Nb [Im-3m, no. 229], H-O pair (interstitial H and interstitial O), 108-site supercell, H–O distance 2.59 Å, 2 shared host neighbors, H coordinated by 4 Nb and O by 6 Nb / r2SCAN / relaxation volume difference ΔΩ<sub>rel</sub> (pair minus sum of isolated defects) 0.1 Å^3 / maximum host-atom displacement 0.40 Å / H Bader charge -0.67 e / shortest hydrogen-niobium distance 1.92 Å / O Bader charge -1.37 e / shortest oxygen-niobium distance 2.05 Å
Mo [Im-3m, no. 229], C-N pair (interstitial C and interstitial N), supercell of 108 sites, pair distance 3.66 Å, 1 shared host neighbour, C with 6 and N with 6 neighbouring Mo / r2SCAN / relaxation volume difference ΔΩ<sub>rel</sub> (pair minus sum of isolated defects) -0.3 Å^3 / maximum host-atom displacement 0.41 Å / C Bader charge -1.49 e / shortest carbon-molybdenum distance 1.94 Å / N Bader charge -1.52 e / shortest nitrogen-molybdenum distance 1.95 Å